Computed values

DD-RSH-CAM run on YAl3N4 [Cm], Zn on Y's site, an ordered alloy finished: closest zinc–nitrogen distance, charge state +1 = 1.94 angstrom, magnitude of the Zn displacement from its lattice site for defect charge +1 = 0.48 angstrom, closest zinc–nitrogen distance, charge state 0 = 2.01 angstrom, magnitude of the Zn displacement from its lattice site for defect charge 0 = 0.18 angstrom, closest zinc–nitrogen distance, charge state -1 = 2.01 angstrom, magnitude of the Zn displacement from its lattice site for defect charge -1 = 0.05 angstrom